Simulation summary

r2SCAN run on tetragonal Au1 La2 O2 (No. 139) finished: E_f = -2.76 eV/atom
r2SCAN run on Ta2TeSe2 (P21/m) finished: E_f = -0.71 eV/atom
r2SCAN run on tetragonal Co2 Fe4 Si1 Sn1 (No. 115) finished: E_f = -0.09 eV/atom
r2SCAN run on monoclinic Ca3 Pt2 Zn4 (No. 12) finished: E_f = -0.61 eV/atom
r²SCAN+rVV10 run on Rb2PBr5 (I4mm) finished: E_f = -1.17 eV/atom
r2SCAN run on trigonal Ag1 F6 Hf1 Na1 (No. 163) finished: E_f = -3.19 eV/atom
r2SCAN run on orthorhombic Au1 Cu4 Zn3 (No. 51) finished: E_f = -0.10 eV/atom
r2SCAN run on monoclinic Ag6 Al1 Ba2 In1 (No. 12) finished: E_f = -0.21 eV/atom
r2SCAN run on orthorhombic Ga14 Mg1 Zn1 (No. 65) finished: E_f = 0.10 eV/atom
r2SCAN run on cubic Al20 Ti2 Yb1 (No. 227) finished: E_f = -0.23 eV/atom
r2SCAN run on Nd5Si3C (P63/mcm) finished: E_f = -0.57 eV/atom
r2SCAN run on orthorhombic Ir5 W1 Zr6 (No. 71) finished: E_f = -0.74 eV/atom
r2SCAN run on monoclinic K4W2O6S2·3H2O (No. 15) finished: E_f = -1.68 eV/atom
r²SCAN+rVV10 run on monoclinic Mn1 Na2 Se4 Th1 (No. 10) finished: E_f = -1.51 eV/atom
r²SCAN+rVV10 run on triclinic C8H8BrNO4S (No. 2) finished: E_f = -0.36 eV/atom
r²SCAN+U run on triclinic Br8 Li2 Np1 Sn1 (No. 2) finished: E_f = -1.44 eV/atom